HSE06 run on orthorhombic cesium cerium copper sulfide (CsCe2CuS4) [Cmcm] finished: calculated smallest direct band-gap energy E_g,dir = 1.96 eV